According to r2SCAN+rVV10, SiH3(NEt2) adsorbed on bare NiSi(010), in the setting Pnma, whose b is the shortest axis (molecularly adsorbed at 0.89 per nm²) (remark: the thin slab distorts; the surface is metastable, as it has a lower form) has a shortest bond from adsorbate Si to surface Ni of 2.21 Å, a shortest bond from adsorbate N to surface Si of 1.97 Å, a shortest bond from adsorbate H to surface Ni of 1.58 Å, a largest change in Si-H bond length on adsorption of 0.226 Å, a largest change in Si-N bond length on adsorption of 0.158 Å and a largest change in C-N bond length on adsorption of 0.046 Å.
At the rev-vdW-DF2 level, SiHCl2 adsorbed on Ni-terminated δ-Ni2Si(100) (axes b < a < c) shows a shortest bond from adsorbate Si to surface Ni of 2.21 Å, a shortest bond from adsorbate H to surface Ni of 1.60 Å, a shortest bond from adsorbate Cl to surface Ni of 2.32 Å, a longest Cl-Si bond length within the adsorbate of 2.21 Å and a Si-H bond length within the adsorbate of 1.69 Å.
At the r2SCAN+rVV10 level, Si(OEt)4 adsorbed on bare NiAl(110) (molecularly adsorbed at 1.08 per nm²) (remark: partly dissociated, with a bond stretched by over 18%) shows a shortest bond from adsorbate Si to surface Ni of 2.21 Å, a shortest bond from adsorbate O to surface Al of 1.85 Å, a largest change in Si-O bond length on adsorption of 0.327 Å and a largest change in C-O bond length on adsorption of 0.021 Å.
At the rev-vdW-DF2 level, SiH₂ on Ni(111) shows a shortest bond from adsorbate Si to surface Ni of 2.19 Å, a shortest bond from adsorbate H to surface Ni of 1.55 Å and a longest Si-H bond length within the adsorbate of 1.77 Å.